DFT results

Within r²SCAN+rVV10//rev-vdW-DF2, SiH3Cl(ads) → SiH3(ads) + Cl(ads) on WSi2(112) (tetragonal, Si termination, W precoverage 18.5 nm⁻²) (simulation cell of 1.24 nm² in the surface plane) (remark: the same calculation in rev-vdW-DF2 missed its lab check on clean surfaces' barriers; the layer is metastable; no saddle, as the path falls straight to the products; a reactant or product has no intact minimum) is found to have a top of the proposed energy profile, with the gas-phase reactant as the zero of energy of -3.72 eV.
the gas-phase protolysis Ga(CH3)(NH2)2 + NH3 → Ga(NH2)3 + CH4 was studied in transition-state theory with Eckart tunneling on PBE0-D3(BJ)//ωB97X-D3(BJ) (remark: the same calculation in ωB97M-V missed its lab check on rates), where its log10 k at 100 °C (high-pressure limit, k in cm³ molecule⁻¹ s⁻¹) equals -26.7, its log10 k at 200 °C (high-pressure limit, k in cm³ molecule⁻¹ s⁻¹) equals -24.1, its log10 k at 300 °C (high-pressure limit, k in cm³ molecule⁻¹ s⁻¹) equals -22.3 and its log10 k at 400 °C (high-pressure limit, k in cm³ molecule⁻¹ s⁻¹) equals -20.9.
Within ωB97X-V, the complex of MoO(CH3)4 with Al(CH3)2Cl formed when MoO(CH3)3Cl and Al(CH3)3 exchange ligands in the gas phase (multiplicity = 1) is found to have a bond length d_O–Al of the additional bond between the two reacting species of 1.88 angstrom, a Mayer bond order for the additional inter-reactant O-Al bond of 0.59 and a q_Hirshfeld (first reactant fragment) of 0.04 e.
Within HSE06, the (Nb_Hf + F_O) complex in monoclinic hafnium oxide in P2_1/c, no. 14 (charge -1, spin 1/2, on the O site with 3 Hf at a mean 2.08 Å, about C1 symmetry, nucleus: Hf with 7 O at 2.01 to 2.29 Å, 4.01 Å from the atom with the most spin) (remark: hardly checked against measurements for such a metal; this charge is never the stable one; the isotropic part lacks core polarization) is found to have a smallest-magnitude principal value of the ¹⁷⁷Hf hyperfine tensor of 5.93 MHz, a ¹⁷⁷Hf A-tensor eigenvalue of intermediate magnitude of 6.29 MHz and a principal component of A(¹⁷⁷Hf) with the largest absolute value of 6.72 MHz.
Within HSE06, the point defect Au_Zr in monoclinic zirconia in P2_1/c, no. 14 (charge +2, spin 1/2, about C1 symmetry, nucleus: Zr with 7 O at 2.03 to 2.28 Å, 2.17 Å from the atom with the most spin) (remark: the isotropic part is numerically unsure by about 3 MHz; the isotropic part lacks core polarization) is found to have a ⁹¹Zr Fermi contact term A_iso of 12.0 MHz.
Within r²SCAN, an In atom (bonded to 5 O; to 6 O without the defect; 2.05 Å from the defect) at an O vacancy (charge 0; the missing O was bonded to 2 In and 2 Zn; nearest metals In at 1.7 Å, In at 2.0 Å, Zn at 2.1 Å, Zn at 2.5 Å and In at 3.6 Å) in amorphous oxide of In and Zn in the atomic ratio 1:1 (remark: not checked against measurements; a learned potential made the glass; with the core hole its sign may differ) is found to have an initial-state contribution to the In 1s binding energy shift from the average over In atoms in the defect-free film of 0.41 eV and an In 1s binding energy shift without final-state effects, relative to the same atom in the absence of the defect of 0.48 eV.
Within HSE06, O_i near the SiO2/Si(001) interface in model 2 (2.4 Å into the Si from interface 1, bonded to 2 Si at charge 0) (remark: one site in one model) is found to have a total spin magnetic moment (q = 0) of 0.00 μ_B, a nearest-neighbor distance of the O atom, to Si, charge state 0 of 1.646 angstrom and an IAO atomic charge of O for the defect in charge state 0 of -0.91 e.
the reaction Ir(Me-amd)(CO)2* → Ir(CO)2* + Me-amd* on Ir(111) precovered with 11.2 Al per nm² (1.61 nm² cell, Me-amd: N,N'-dimethylacetamidinate) was studied in harmonic transition-state theory on r²SCAN+rVV10//rev-vdW-DF2 (remark: the same calculation in rev-vdW-DF2 missed its lab check on clean surfaces' barriers; the surface itself rearranges; an adsorbed state may be short-lived; the search may have missed a lower arrangement of the layer; may be too fast, as any rise to the separated fragments isn't counted), where its log10 of the forward rate constant in s⁻¹ at 200 °C equals 11.8, its log10 of the forward rate constant in s⁻¹ at 300 °C equals 12.0 and its log10 of the forward rate constant in s⁻¹ at 400 °C equals 12.2.
An ordered monolayer of the thiol C6H6S (R-SH → RS* + ½ H2, R = phenyl) on bare θ-TaN(0001), ending in Ta (2-molecule cell, 4.48 molecules/nm²) was studied in rev-vdW-DF2 (remark: this kind of calculation missed its lab check; such changes were mostly too negative; a ring has leant over, and binds through its carbons), where its Φ_coated − Φ_uncoated equals -2.21 eV.
The (P_Si + Hf_Si) complex in low quartz (silica) (q = 0, S = 1/2, approximately C1 symmetry) was studied in PBEsol on HSE06 geometries (remark: this charge is never the stable one), where its total spin-up minus spin-down population of the Hf atoms equals 0.00 electrons, its total spin-up minus spin-down population of the O atoms equals 0.44 electrons, its total spin-up minus spin-down population of the P atoms equals 0.52 electrons and its total spin-up minus spin-down population of the Si atoms equals 0.03 electrons.
La on Al's site next to interstitial Cu in α-Al2O3 in R-3c (charge 0, spin 1/2, about C1 symmetry, nucleus: O with 3 Al at 1.78 to 1.92 Å and 1 Cu at 1.95 Å, 1.95 Å from the atom with the most spin) was studied in DD-PBE0 on HSE06 geometries (remark: this charge is never the stable one), where its ¹⁷O Fermi contact term equals -177 MHz, its anisotropic ¹⁷O hyperfine coupling constant b (A∥ = a + 2b) equals -22.2 MHz, its oxygen-17 quadrupole coupling constant (QCC) equals 2.50 MHz and its ∫(ρ↑ − ρ↓) dV over the atom's Voronoi cell equals 0.144 electrons.
The band of the symmetric Ga-C stretch of CH3 bonded to Ga (one mode per cell) at the reacting site before the step O-GaMe2* + H2O → O-GaMe(OH)* + CH4 (earlier: GaMe3 binds at O-H and loses Me as CH4) on amorphous InGaZnO4 with 6.9 OH per nm² (1.2 nm² cell) was studied in r²SCAN+rVV10 (remark: not checked against measurements; one small patch, and a learned potential made the glass), where its IR intensity per cell with the field normal to the surface equals 14 km/mol.
Within TASK on r²SCAN geometries, diamond (Fd-3m structure) in which aluminum substitutes for 0.781% of the carbon atoms (1.4×10²¹ impurities per cubic centimeter) (regularly spaced neutral dopants, constrained to the pristine r2SCAN cell, no SO coupling) (remark: not checked against measurements; its carriers are neither clearly free nor bound) is found to have a magnetic moment per dopant atom of 0.23 μ_B, a local magnetic moment of Al of 0.02 μ_B and a magnetic moment on the neighbours of Al of 0.07 μ_B.
Co substituting for Al at the coincidence interface of RuAl(110) with N-terminated TiN(111) (one solute atom per 1.64 nm², matched at 13:21 surface cells, rotated by 11.3°, TiN strained by 1.7% and -1.2%) was studied in r²SCAN (remark: not checked against measurements; an idealized interface, with no sites tried inside the TiN; the host has moments that may be an artifact), where its ΔE_FS of a substitutional solute, bulk RuAl site to RuAl fracture surface (negative if bound) equals -0.01 eV.
The ligand transfer F* + PCl3 → Cl* + PFCl2, which hands Cl to a top Zn atom (originally bonded to 4 F and 1 O) on fluorinated wurtzite ZnO(10-10), with 11.9 F per nm² (1.34 nm² cell) was studied in transition-state theory on r²SCAN+rVV10 (remark: this method missed its lab check on barriers; a higher saddle may lie on the way; the barrier may be largely the molecule's release from another site; the surface is metastable, as it has a lower form), where its log10 of the rate in s⁻¹ at which a free site reacts over the barrier with the gas at 1 Torr, 150 °C equals 1.6, its log10 of the rate in s⁻¹ at which a free site reacts over the barrier with the gas at 1 Torr, 250 °C equals 1.4, its log10 of the rate in s⁻¹ at which a free site reacts over the barrier with the gas at 1 Torr, 350 °C equals 1.3, its log10 k (k in s⁻¹) at 150 °C, starting from the adsorbed state equals 5.9, its log10 k (k in s⁻¹) at 250 °C, starting from the adsorbed state equals 7.1 and its log10 k (k in s⁻¹) at 350 °C, starting from the adsorbed state equals 7.9.
The band of the C-H stretch of CH2 bonded to C and three Mo (the higher in wavenumber of 2 such; one mode per cell) at the reacting site after the step Et* → CH2=CH2* + H* (earlier: Et is adsorbed alone) on bare Mo(110) (1.1 nm² cell) was studied in r²SCAN+rVV10 (remark: such values missed their lab check in r2SCAN+rVV10; the product may have lower forms), where its harmonic normal-mode frequency equals 3012 cm⁻¹, its anharmonic frequency (Morse estimate) equals 2874 cm⁻¹ and its vibrational wavenumber in the harmonic approximation with hydrogen exchanged for deuterium equals 2213 cm⁻¹.
Within DD-r²SCAN, the (P_C + As_Si) complex in 4H-silicon carbide (at the h site of C and the k site of Si, spin moment 1 μB in charge state +1 and 0 μB in charge state 0) (remark: one charge is never the lowest (negative U); the same atoms are lower as another defect) is found to have a ΔQ (+1/0) of 2.18 amu^½ Å and a maximum atomic displacement between charge states +1 and 0 of 0.24 angstrom.
monoclinic (P21/c) Hf0.75Zr0.25O2 with Ca on 3.12% of the cation sites and compensating vacancies on 1.56% of the O sites (stress-free, one quasi-random Hf23Zr8CaO63 cell) was studied in PBEsol (remark: not checked against measurements), where its smallest of the three pseudocubic lattice parameters equals 5.118 angstrom, its middle pseudocubic lattice parameter equals 5.187 angstrom and its longest pseudocubic axis equals 5.290 angstrom.
Within ωB97X-D3(BJ), the TS of the ligand exchange SiHI2CH3(g) + Al(CH3)3(g) → SiI2(CH3)2(g) + AlH(CH3)2(g) (on the singlet potential energy surface) is found to have a length of the Si-H bond being cleaved of 1.62 angstrom, a Mayer bond index of the breaking Si···H bond of 0.49, a length of the Al-C bond being cleaved of 2.15 angstrom, a Mayer bond index of the breaking Al···C bond of 0.46, a forming Si–C bond length of 2.09 angstrom and a MBO of the forming Si–C bond of 0.74.
the aqueous reaction in which HO2⁻, keeping its O-O bond, cleaves the Ti-N bond of TiF3-NH2, modelling the oxidized surface of a nitride of Ti (alternative path (not the lowest found) with the incoming ligand adding to the metal first, 3 extra explicit waters, 1 M etchant) was studied in ωB97M-V/C-PCM//B3LYP-D4 (remark: this method missed its lab check; the metal has fewer neighbors than in many solids, so may react far more easily than its film; the metal may hold too few waters; ωB97M-V's barriers on metals are below measured ones), where its Gibbs free energy barrier at 25 °C (largest rise from the reactants or any preceding minimum) equals 37.7 kJ/mol.
Within HSE06 ΔSCF on r²SCAN+rVV10 geometries, an N atom (in C6H18N3Si; bonded to 2 C and Si, and to Si of the surface; N-C 1.49 to 1.50 Å, N-Si 2.02 Å, N-surface Si 1.81 Å) of reacted SiH(NMe2)3 (split into C6H18N3Si (on N and Si) and H (on N)) on pristine (0001) facet of β-phase Si3N4 (coverage = 0.67/nm2) (remark: not checked against measurements; the surface is metastable, as it has a lower form; other products may be lower) is found to have a N 1s XPS chemical shift vs. gas-phase SiH[N(CH3)2]3 (N bonded to 2 C and Si) of 1.86 eV.
Within HSE06 on r²SCAN geometries, an In atom (with a share of the trapped electrons; neighbours O at 2.19, 2.22, 2.26 and 2.27 Å; nearest metal In at 2.85 Å; 2.15 Å from the defect) at an O vacancy (charge 0; the missing O was bonded to 3 In and 1 Zn; nearest metals In at 2.0 Å, In at 2.1 Å, In at 2.5 Å, Zn at 2.8 Å and In at 3.0 Å) in amorphous oxide of In and Zn in the atomic ratio 2:1 (remark: such values missed their lab check, which had only other elements; a learned potential made the glass; it may ionize in a larger cell; the sign means little, as η is near 1) is found to have a ¹¹⁵In quadrupole coupling C_Q (eQV_zz/h) of 109 MHz and an electric field gradient asymmetry parameter of 0.91.
an O vacancy with added S near the interface of orthorhombic Hf0.5Zr0.5O2(100) on amorphous SiO2 (0.3 Å into the orthorhombic Hf0.5Zr0.5O2 from interface 1) was studied in HISS (remark: one site in one model; not checked against measurements), where its binding energy E_b referenced to an isolated S atom, positive for a bound state, with the defect charge unchanged at +2 equals 1.19 eV, its binding energy E_b referenced to an isolated S atom, positive for a bound state, with the defect charge unchanged at +1 equals 2.94 eV, its binding energy E_b referenced to an isolated S atom, positive for a bound state, with the defect charge unchanged at 0 equals 3.91 eV, its binding energy E_b referenced to an isolated S atom, positive for a bound state, with the defect charge unchanged at -1 equals 3.61 eV, its binding energy (positive if bound) relative to a free S atom (Fermi level at mid-gap of orthorhombic Hf0.5Zr0.5O2) equals 1.27 eV and its binding energy (positive if bound) relative to a free S atom (Fermi level at the CBM of orthorhombic Hf0.5Zr0.5O2) equals 2.96 eV.
Ca on La's site in rhombohedral LaAlO3 in R-3c (charge -1, atom: O with 2 Al at 1.89 Å, 1 Ca at 2.50 Å and 3 La at 2.65 to 2.86 Å, 2.5 Å from the defect) was studied in HSE06 ΔSCF on r²SCAN geometries (remark: such values missed their lab check), where its ΔBE(O 1s) vs. defect-free bulk equals -0.23 eV.
An H atom (neighbours In at 1.86 Å (which has 3 O), In at 2.07 Å (5 O); nearest O at 2.54 and 2.64 Å) at an O vacancy with one H 2.5 Å away (charge -1; as H on metal; the missing O was bonded to 2 In and 1 Ga; the metals nearest to the vacant site are In at 1.4 Å, Ga at 1.6 Å, In at 2.2 Å, In at 3.2 Å and In at 3.5 Å) in amorphous In-Ga-Zn-O (In:Ga:Zn = 10:1:1) was studied in r²SCAN (remark: such values missed their lab check, which had only other elements; a learned potential made the glass; metals trap two of the electrons, and in HSE06 such forms are almost never as stable as charge +1), where its ²H C_Q equals 0.036 MHz and its electric field gradient asymmetry parameter equals 0.67.
The band of the rock of CH3 bonded to C (mixed with the C-C stretch of CH3 bonded to C; the 3rd highest in wavenumber of 5 such; 4 modes per cell) at the reacting site after the step SiH3(NiPr2) → SiH3* + NiPr2* on adsorbate-free Ru(0001) (lateral cell size 1.0 nm²) was studied in rev-vdW-DF2 (remark: not checked against measurements; the product may have lower forms), where its IR intensity per cell with the field normal to the surface equals 3.7 km/mol.
A recoiling N atom in Si2N2O (sinoite structure, axes c < b < a, bonded to 3 Si, 200-atom cell at 0 K, kicked about 3° off the line of one of its bonds, towards that neighbour, 3° from pointing at a bonded neighbour, 167° from the c axis, on a line that passes 0.1 Å from the Si atom 1.7 Å ahead, one trajectory after a recoil of 74 eV) was studied in r²SCAN (remark: not checked against measurements), where its stored defect energy after relaxation equals 9.47 eV.
orthorhombic antipolar Hf0.5Zr0.5O2 (space group No. 61, Pbca) containing barium on 6.25% of its cation sites and charge-balancing oxygen vacancies on 3.12% of its O sites (ε_xx = ε_yy = -2% referred to the polar phase's (001) plane, this phase's own lowest-energy orientation, one SQS realization, Hf15Zr15Ba2O62) was studied in PBEsol (remark: not checked against measurements), where its smallest of the three pseudocubic lattice parameters equals 4.932 angstrom, its middle pseudocubic lattice parameter equals 5.180 angstrom and its longest pseudocubic axis equals 5.288 angstrom.
Within rev-vdW-DF2, a 3-atom Mn cluster on Si(111), with one H on each top Si atom (lowest form found, including any reaction with the surface) (remark: the same calculation in r2SCAN+rVV10 missed its lab check; an atom lies within the surface; includes the cost of raising sunken adatoms to the surface; it reacts with the surface, and a lower structure may well be missing; its magnetic state differs between methods) is found to have a −E_form per atom of the adsorbed cluster, relative to isolated adatoms (positive = stable) of 0.23 eV.
Ag on Al's site in wurtzite AlN in P63mc (charge +1, spin 3/2, about C3v symmetry, nucleus: N with 4 Al at 1.87 to 1.90 Å, 4.8 Å from the atom with the most spin, mean of 6 alike) was studied in HSE06, where its smallest-magnitude principal value of the ¹⁴N hyperfine tensor equals 0.12 MHz, its ¹⁴N principal hyperfine coupling constant (middle by magnitude) equals 0.12 MHz, its A(¹⁴N) principal value (largest in magnitude) equals 2.06 MHz and its core contribution to A_iso(¹⁴N) equals -0.60 MHz.
Within PBE0-D3(BJ)//ωB97X-D3(BJ), the gas-phase reaction Rh(C2H4)2(acac) + H2S → RhH(C2H4)2(acac)(SH) (acac: acetylacetonate) (remark: the same calculation in ωB97M-V missed its lab check on activation energies) is found to have a singlet TS enthalpy relative to isolated reactants (T = 298 K) of 54.6 kJ/mol.
Within transition-state theory with Eckart tunneling on PBE0-D3(BJ)//ωB97X-D3(BJ), the gas-phase protolysis SiF4 + HBr → SiBrF3 + HF (remark: the same calculation in ωB97M-V missed its lab check on rates) is found to have a log10 k at 100 °C (high-pressure limit, k in cm³ molecule⁻¹ s⁻¹) of -33.6, a log10 k at 200 °C (high-pressure limit, k in cm³ molecule⁻¹ s⁻¹) of -29.1, a log10 k at 300 °C (high-pressure limit, k in cm³ molecule⁻¹ s⁻¹) of -26.1 and a log10 k at 400 °C (high-pressure limit, k in cm³ molecule⁻¹ s⁻¹) of -24.0.